DFT results

Crystal; Symmetry; System; Theory; Remark; Isotropic part of the zinc-67 hyperfine coupling [MHz]; ⁶⁷Zn dipolar hyperfine coupling T (A∥ = a_iso + 2T) [MHz]
wurtzite ZnO; -; Ag–Li defect pair (Ag_Zn–Li_i), charge +1, spin 1/2, about Cs symmetry, nucleus: Zn with 4 O at 1.94 to 2.03 Å, 2.79 Å from the atom with the most spin; PBEsol on HSE06 geometries; the isotropic part lacks core polarization; -6.24; -1.73
Si-I; -; Se–Zn defect pair (Se_Si–Zn_Si), charge +1, spin 1/2, about Cs symmetry, nucleus: Zn with 3 Si at 2.33 to 2.40 Å and 1 Se at 2.62 Å, part of the defect, 2.4 Å from the atom with the most spin; DFT-HSE06; "probably depends on the cell's size; the isotropic part lacks core polarization"; -22.6; 10.3
cubic In2O3; -; Si–Zn defect pair (Si_In–Zn_In), charge +1, spin 1/2, on the In site with 6 O at a mean 2.19 Å and the In site with 6 O at a mean 2.19 Å, about C1 symmetry, nucleus: Zn with 5 O at 2.03 to 2.21 Å, part of the defect, 4.54 Å from the atom with the most spin; DD-PBE0 on HSE06 geometries; "a lower, rearranged state exists; the isotropic part lacks core polarization"; -0.67; 0.11
wurtzite AlN; P63mc; Be on Al's site next to Zn on Al's site, charge -1, spin 1/2, about Cs symmetry, nucleus: Zn with 4 N at 1.96 to 2.24 Å, part of the defect, 2.24 Å from the atom with the most spin; DD-PBE0 on HSE06 geometries; the isotropic part lacks core polarization; -45.6; 8.46
cassiterite (SnO2); -; Zn replacing Sn (Zn_Sn), charge +1, spin 3/2, about Cs symmetry, nucleus: Zn with 3 O at 1.94 to 1.95 Å, part of the defect, 2.36 Å from the atom with the most spin; r²SCAN on HSE06 geometries; "a lower, rearranged state exists; the isotropic part lacks core polarization"; -7.37; 0.89
alpha-Al2O3; -; Y–Zn defect pair (Y_Al–Zn_Al), charge +2, spin 3/2, about C1 symmetry, nucleus: Zn with 4 O at 1.88 to 2.05 Å, part of the defect, 2.49 Å from the atom with the most spin; DFT-HSE06; "the ground state is unsure; the isotropic part lacks core polarization"; -8.90; -0.57
3C-SiC; F-43m; Zn replacing Si (Zn_Si), 3C polytype, charge +1, spin 3/2, about Td symmetry, nucleus: Zn with 4 C at 2.07 Å, part of the defect, 2.07 Å from the atom with the most spin; DD-PBE0 on HSE06 geometries; the isotropic part lacks core polarization; -40.4; 0.00
monoclinic Ga2O3; -; Sn–Zn defect pair (Sn_Ga–Zn_Ga), charge +1, spin 1/2, on the Ga site with 4 O at a mean 1.84 Å and the Ga site with 6 O at a mean 2.00 Å, about Cs symmetry, nucleus: Zn with 4 O at 1.87 to 2.02 Å, part of the defect, 2.02 Å from the atom with the most spin; DD-PBE0 on HSE06 geometries; the isotropic part lacks core polarization; -20.1; 3.04